| formula | symmetry | case | theory | remark | magnetic moment [μB/atom] |
|---|---|---|---|---|---|
| SnVTe4 | No. 156 | - | PBE+D3(BJ) | - | 0.3 |
| VS2 | - | isolated sheet | MS2 | - | 0.3 |
| Cd2NiZnF8 | No. 71 | - | DFT-PBE | - | 0.2 |
| Pt2Co3Fe | No. 156 | - | DFT-PBEsol | doubtful | 1.4 |